Calculated properties

low quartz (SiO2), (10-10) surface, 7.1 Å film
functional: PET-OMAD-S+D3(BJ) (machine-learned potential)
remark: doubtful: the cell's symmetry or starting geometry may have kept it from a lower structure
surface energy: 2.74 J/m2
experiment: surface energy 1.03 J/m² (quartz, single crystal, (10-10) face, fracture surface energy)

rutile GeO2, (100) surface, 6.6 Å film
functional: revPBE+D3(BJ)
remark: doubtful: it includes the strain energy of another functional's geometry
surface energy: 1.26 J/m2

rock-salt AgCl, (110) surface, 3.8 Å film
functional: r2SCAN+rVV10
remark: doubtful: it includes the strain energy of another functional's geometry
surface energy: 0.47 J/m2

D019 MoRh3 (P63/mmc), (0001) surface, 6.6 Å film
functional: PET-OMAD-S (machine-learned potential)
surface energy: 2.44 J/m2

Pd (Fm-3m, cubic), (111) surface, 6.7 Å film
functional: DFT (PBEsol)
surface energy: 1.76 J/m2
experiment: Pd (fcc, Fm-3m): mean surface energy 2.1 J/m²

WTiO4 (Pmn21), (100) surface, 7.1 Å film
functional: MACE-MPA-0 (machine-learned potential)
surface energy: 1.21 J/m2

wurtzite CdSe (P63mc, hexagonal), (10-10) surface, 11.4 Å film
functional: DFT-LDA
remark: doubtful: it includes the strain energy of another functional's geometry
surface energy: 0.44 J/m2

BaAl4 (I4/mmm, tetragonal), (100) surface, 4.5 Å film
functional: DFT (PBE)
remark: doubtful: it includes the strain energy of another functional's geometry
surface energy: 0.80 J/m2

ZrTiSi4 (F222, orthorhombic), (110) surface, 6.4 Å film
functional: DFT (PBE)
surface energy: 1.95 J/m2

Ti2GeSi3 (C2, monoclinic), (100) surface, 8.4 Å film
functional: DFT (PBEsol)
surface energy: 1.94 J/m2

Pd4S (P-421c), (100) surface, 10.2 Å film
functional: r2SCAN meta-GGA
surface energy: 1.46 J/m2

IrRh (Pmmm, orthorhombic), (110) surface, 6.7 Å film
functional: PET-OMAD-S (machine-learned potential)
surface energy: 2.35 J/m2